DFT-r2SCAN predicts that Zr diffusion along the coincidence interface of Cu(111) with Ru(0001) (matched at 13:12 surface cells, rotated by 16.1°, Ru strained by -2.7% and -2.7%) (remark: this method missed its lab check; an idealized interface) has an E<sub>m</sub> of the Zr–vacancy complex on Cu sites, ∥ [-101] of 1.10 eV and an E<sub>m</sub> of the Zr–vacancy complex on Cu sites, ∥ [1-21] of 1.10 eV.